Calculated properties

The reaction O-[C3H9Si]* + Si(OH)(OtBu)3 → O-Si(OtBu)3* + [C3H9Si]OH (Si(OH)(OtBu)3 = tris(tert-butoxy)(hydroxy)silane) at a full inhibitor layer of (dimethylamino)trimethylsilane (bound by SiMe3(NMe2) + H* → SiC3H9* + C2H7N; 2.8 per nm²), less one molecule per cell, on amorphous SiO₂ with 4.1 OH per 100 Å² of surface (at a gas pressure of 10 Pa, in a 1.45 nm² simulation cell) was studied in transition-state theory on HSE06-D3(BJ)//r2SCAN+rVV10 (remark: not checked against measurements; a higher saddle may lie on the way; one patch of a glass that a learned potential made; the slab has a lower form; with estimated vibrations), where its log10 of the net rate per site in s⁻¹ at 150 °C, for this reaction in the absence of competing ones equals -34.7, its log10 of the net rate per site in s⁻¹ at 250 °C, for this reaction in the absence of competing ones equals -28.8 and its log10 of the net rate per site in s⁻¹ at 350 °C, for this reaction in the absence of competing ones equals -24.8.
Within transition-state theory on optB88-vdW//r2SCAN+rVV10, the reaction Ru(EtCp)2 → C14H17Ru* + H* (by C-H scission; Ru(EtCp)2 = bis(ethylcyclopentadienyl)ruthenium) at a full inhibitor layer of phenol (bound by phenol → C6H5O* + ½ H2; 2.5 per nm²), less one molecule per cell, on bare Ru(0001) (1.57 nm² cell, gas at 10 Pa) (remark: not checked against measurements; an unconfirmed saddle; assumes that the H is carried off; with estimated vibrations) is found to have a log10 of the net rate per site in s⁻¹ at 150 °C, for this reaction in the absence of competing ones of 3.8, a log10 of the net rate per site in s⁻¹ at 250 °C, for this reaction in the absence of competing ones of 2.9 and a log10 of the net rate per site in s⁻¹ at 350 °C, for this reaction in the absence of competing ones of 2.2.
Within transition-state theory on r2SCAN+rVV10, the reaction [C4H9S]* + InMe3 → Me* + [C4H9S]InMe2 (InMe3 = trimethylindium) at a full inhibitor layer of butanethiol (bound by BuSH → C4H9S* + ½ H2; 5.6 per nm²), less one molecule per cell, on bare TiN(100) surface (at a gas pressure of 10 Pa, in a 1.78 nm² simulation cell) (remark: not checked against measurements; from a constrained structure, not a true saddle; in the adsorbed product the ligand only bridges to the surface; its electronic state is in doubt; the products lie above the transition state; the reference layer relaxed to a lower form; the separated products may be too high; the top may be a constrained point on the way into the layer; with estimated vibrations) is found to have a log10 of the net rate per site in s⁻¹ at 150 °C, for this reaction in the absence of competing ones of -8.7, a log10 of the net rate per site in s⁻¹ at 250 °C, for this reaction in the absence of competing ones of -5.9 and a log10 of the net rate per site in s⁻¹ at 350 °C, for this reaction in the absence of competing ones of -4.1.
The reaction O-H* + MoOCl4 → O-MoOCl3* + HCl on monoclinic HfO₂(001) (aminated, bridging NH₂: 3.8 nm⁻², bridging OH: 3.8 nm⁻²) (at a gas pressure of 10 Pa, in a 1.06 nm² simulation cell) was studied in transition-state theory on rev-vdW-DF2//r2SCAN+rVV10 (remark: this method missed its lab check on sticking probabilities; a higher saddle may lie on the way; an unconfirmed saddle; from a constrained structure, not a true saddle; the slab has a lower form; with estimated vibrations), where its log10 of the net rate per site in s⁻¹ at 150 °C, for this reaction in the absence of competing ones equals 3.9, its log10 of the net rate per site in s⁻¹ at 250 °C, for this reaction in the absence of competing ones equals 3.6, its log10 of the net rate per site in s⁻¹ at 350 °C, for this reaction in the absence of competing ones equals 3.3 and its log10 of the net rate per site in s⁻¹ at 450 °C, for this reaction in the absence of competing ones equals 3.0.
The reaction Hf(NMe2)4 → C8H23HfN4* + H* (by C-H scission; Hf(NMe2)4 = tetrakis(dimethylamido)hafnium) at a full inhibitor layer of pentanenitrile (bound by BuCN → C5H8N* + ½ H2; 2.7 per nm²) on clean (110) surface of tungsten (at a gas pressure of 10 Pa, in a 1.48 nm² simulation cell) was studied in transition-state theory on r2SCAN+rVV10 (remark: not checked against measurements; a product has no bond to the surface, and might desorb; assumes that the H is carried off; with estimated vibrations), where its log10 of the net rate per site in s⁻¹ at 150 °C, for this reaction in the absence of competing ones equals -8.0, its log10 of the net rate per site in s⁻¹ at 250 °C, for this reaction in the absence of competing ones equals -7.8 and its log10 of the net rate per site in s⁻¹ at 350 °C, for this reaction in the absence of competing ones equals -7.6.
The reaction MoCl5 → MoCl4* + Cl* at a full inhibitor layer of (dimethylamino)trimethylsilane (bound by SiMe3(NMe2) → SiC5H14N* + ½ H2; 2.0 per nm²) on bare Cu(100) (1.01 nm² cell, gas at 10 Pa) was studied in transition-state theory on optB88-vdW//r2SCAN+rVV10 (remark: not checked against measurements; an unconfirmed saddle; the adsorbed precursor is ionized, so this holds only at about one per cell; with estimated vibrations), where its log10 of the net rate per site in s⁻¹ at 250 °C, for this reaction in the absence of competing ones equals 4.1, its log10 of the net rate per site in s⁻¹ at 400 °C, for this reaction in the absence of competing ones equals 3.1 and its log10 of the net rate per site in s⁻¹ at 550 °C, for this reaction in the absence of competing ones equals 0.3.
The reaction Mo(CO)3(cht·H)* + H2 → MoH(CO)3* + cht·H2 on amorphous WO3 with 4.1 OH per nm² (a model of tungsten's native oxide), carrying the product of O-H* + Mo(cht)(CO)3 → O-Mo(CO)3(cht·H)* (at a gas pressure of 10 Pa, in a 1.46 nm² simulation cell) was studied in transition-state theory on r2SCAN+rVV10 (remark: not checked against measurements; a higher saddle may lie on the way; one patch of a glass that a learned potential made; other bonds change too; the precursor's own reaction is doubtful), where its log10 of the net rate per site in s⁻¹ at 150 °C, for this reaction in the absence of competing ones equals -11.1, its log10 of the net rate per site in s⁻¹ at 250 °C, for this reaction in the absence of competing ones equals -8.5, its log10 of the net rate per site in s⁻¹ at 350 °C, for this reaction in the absence of competing ones equals -6.7 and its log10 of the net rate per site in s⁻¹ at 450 °C, for this reaction in the absence of competing ones equals -5.4.
The reaction N-H* + Ru(tmm)(CO)3 → N-Ru(CO)3(tmm·H)* (Ru(tmm)(CO)3 = tricarbonyl(trimethylenemethane)ruthenium) at a full inhibitor layer of octylphosphonic acid (bound by OctPO3H2 + NH2* → PC8H18O3* + NH3; 4.3 per nm²), less one molecule per cell, on amorphous Si₃N₄ with 4.3 NH₂ and 4.3 NH per 100 Å² of surface (at a gas pressure of 10 Pa, in a 1.16 nm² simulation cell) was studied in transition-state theory on r2SCAN+rVV10 (remark: not checked against measurements; a lower path may exist; energies may be too low, as the slab itself rearranged; from a constrained structure, not a true saddle; its edge-sharing tetrahedra may be unusually reactive; one patch of a glass that a learned potential made; the final products' energy is unknown; the reference layer relaxed to a lower form; the slab has a lower form; with estimated vibrations), where its log10 of the net rate per site in s⁻¹ at 150 °C, for this reaction in the absence of competing ones equals -61.7, its log10 of the net rate per site in s⁻¹ at 250 °C, for this reaction in the absence of competing ones equals -50.0 and its log10 of the net rate per site in s⁻¹ at 350 °C, for this reaction in the absence of competing ones equals -42.0.